Calculated properties

Compound; Case; Functional; Remark; Binding energy (positive if bound) relative to interstitial H 4.3 Å into the β-Ga2O3 (Fermi level at the VBM of β-Ga2O3) [eV]; Binding energy (positive if bound) relative to interstitial H 4.3 Å into the β-Ga2O3 (Fermi level at mid-gap of β-Ga2O3) [eV]; Binding energy (positive if bound) relative to interstitial H 4.3 Å into the β-Ga2O3 (Fermi level at the CBM of β-Ga2O3) [eV]
Si on Ga's site with added H near the interface of amorphous Al2O3 on β-Ga2O3(-201); 2.3 Å into the β-Ga2O3 from interface 1; r²SCAN; "one site in one model; its depth differs with its charge; not checked against measurements"; 0.01; 0.01; 0.01